First-principles data

Formula & System & Method & Shortest Sc-Al distance from the antisite atom [Å] & Shortest Sc-Sc distance from the antisite atom [Å] & Bader charge of the Sc antisite atom [e] & Hirshfeld magnetic moment of the Sc antisite atom [μB] & Voronoi volume of the Sc antisite atom [Å³] \\
\hline
Sc substituting for Al at the Σ3 (112)[1-10] symmetric tilt grain boundary in L12 Al3Sc & most stable site, one antisite atom per 1.64 nm² & r2SCAN & 2.88 & 2.99 & 1.22 & 0.00 & 19.6 \\